Calculated properties

Q: What does r²SCAN give for a Ga atom (bonded to 4 O; 1.84 Å from the defect) at an O vacancy (charge 0; the missing O was bonded to 1 In, 2 Ga and 1 Zn; nearest metals Zn at 1.7 Å, Ga at 1.8 Å, Ga at 1.9 Å, In at 2.5 Å and Zn at 3.7 Å) in low-density a-InGaZnO₄ model with ρ = 5.24 g·cm⁻³ (remark: such values missed their lab check; a learned potential made the glass)?
A: The C_Q(⁷¹Ga) is -11.8 MHz and the η (EFG) is 0.84.